At the r2SCAN level, In$_3$Zr$_2$Hf (No. 65) shows a shear modulus of 57.0 GPa, a Young's modulus of 144 GPa, a Poisson ratio of 0.27, a density of 8.98 g/cm³, a hydrostatic bulk modulus of 103 GPa and a universal anisotropy index of 0.73. At the r2SCAN level, Be$_2$Re (No. 194) shows a computed band gap with spin-orbit coupling of 0.00 eV. At the r2SCAN level, Ga$_9$Mn$_2$ (No. 14) shows a states at the Fermi level of 0.32 per eV per atom. According to r2SCAN, Al$_2$Rh (No. 227) has a states at the Fermi level of 0.37 per eV per atom. According to r²SCAN+rVV10, FrEuBr3 (Cmcm) has an energy of formation of -2.20 eV per atom. According to r2SCAN, La$_{21}$Mn$_8$C$_{12}$Bi$_7$ (No. 225) has a shear modulus of 39.2 GPa, a Young's modulus of 94.9 GPa, a Poisson ratio of 0.21, a density of 7.01 g/cm³, a hydrostatic bulk modulus of 54.8 GPa and a universal anisotropy index of 0.00. At the r²SCAN+rVV10 level, C$_{15}$H$_7$NO$_3$ (No. 4) shows a mean electron mass of 2.80 electron masses. At the r2SCAN level, CuPd$_2$Co (No. 123) shows a density of 10.5 g/cm³.